First-principles data

| Crystal | Case | Theory | Remark | Result |
|---|---|---|---|---|
| pristine (0001) face of beta-Si3N4 | band of the skeletal bend at N bonded to two C and Hf (mixed with the skeletal bend at Hf bonded to four N and Si; one mode per cell) at the reacting site after the step Hf(NEtMe)4 → Hf(NEtMe)3* + NEtMe*, 1.5 nm² cell | PBEsol | not checked against measurements; the product may have lower forms; rough, from few k-points | infrared intensity (per cell, summed over both in-plane directions) 15 km/mol |
| OH-terminated amorphous SiO2 (4.1 OH nm⁻²) | band of the bend of OH bonded to Si (mixed with the Si-O stretch of OH bonded to Si; motion of the slab's own bonds; the 3rd highest in wavenumber of 3 such; one mode per cell) at the reacting site after the step O-H* + SiH3(NiPr2) → O-SiH3* + HNiPr2, 1.5 nm² cell | rev-vdW-DF2 | not checked against measurements; one small patch, and a learned potential made the glass; the product may have lower forms; less sure, as it couples to atoms that were held | infrared intensity (per cell, field normal to the surface) 36 km/mol |
| Si(100)-(2×1) surface made up of H–Si–Si–NH2 dimers with all NH2 groups on one side of the row | band of the bend of NH bonded to Mo and Si (the lower in wavenumber of 2 such; one mode per cell) at the reacting site after the step N-H* + MoO2Cl2 → N-MoO2Cl* + HCl, 1.2 nm² cell | PBEsol | not checked against measurements; the product may have lower forms | infrared intensity (per cell, field normal to the surface) 0.3 km/mol |
| clean Ru(0001) | band of the Ru-N stretch of NH bonded to C and Ru (one mode per cell) at the reacting site after the step aniline → NHPh* + H* (aniline dissociates at a bond to H), 1.0 nm² cell | r²SCAN+rVV10 | not checked against measurements; the product may have lower forms | infrared intensity (per cell, field normal to the surface) 2.4 km/mol |
| Ge(100)-(2×1), with one OH and one H on each dimer, and every OH on the same side of the row | band of the C-H stretch of CH2 bonded to C and N (the higher in wavenumber of 2 such; one mode per cell) at the reacting site after the step O-H* + Hf(NEtMe)4 → O-Hf(NEtMe)3* + HNEtMe, 1.3 nm² cell | r²SCAN+rVV10 | not checked against measurements; this method's intensities are noisy on Si and Ge, and weak ones by twofold or more; the product may have lower forms | infrared intensity (per cell, field normal to the surface) 2.7 km/mol |
| adsorbate-free (-111) face of monoclinic-phase HfO2 | band of the umbrella of CH3 bonded to Si (3 modes per cell) at the reacting site after the step SiMe3(NMe2) → SiMe3* + NMe2*, 1.3 nm² cell | PBEsol | not checked against measurements; the product may have lower forms | infrared intensity (per cell, field normal to the surface) 16 km/mol |
| hydroxylated α-Al2O3(0001) surface with 15.3 bridging OH groups per nm² | band of the bend of OH bonded to two Al and Hf (the 3rd highest in wavenumber of 3 such; one mode per cell) at the reacting site after the step O-H* + O-HfCl3* → (O)2HfCl2* + HCl (earlier: HfCl4 binds at O-H and loses Cl as HCl), 1.4 nm² cell | r²SCAN+rVV10 | not checked against measurements; the product may have lower forms | infrared intensity (per cell, field normal to the surface) 4.3 km/mol |
| clean Si0.5Ge0.5(001)-2×1 | band of the antisymmetric As-H stretch of AsH2 bonded to Si (one mode per cell) at the reacting site after the step AsH3(g) → AsH2* + H* (at the two atoms of one dimer (bare Si and bare Si)), 2.5 nm² cell | PBEsol | not checked against measurements; the product may have lower forms | infrared intensity (per cell, field normal to the surface) 3.8 km/mol |